Computed values

O(2×1)/W(110) with threefold-hollow adsorption at θ_O = 0.5, surface W atom (bonded to O and 10 W, and to S of the adsorbate; 1.1 Å below the adsorbate-free surface's top heavy atom) beside the adsorbed product of the step H2S → SH* + H* (H2S dissociates at a bond to H), surface concentration Γ = 0.88 nm⁻² | r2SCAN on r2SCAN+rVV10 geometries (remark: the product may have lower forms) | Q_Bader of W (ground state): 0.53 e | final-state Bader charge of W, including the core-hole charge: -0.05 e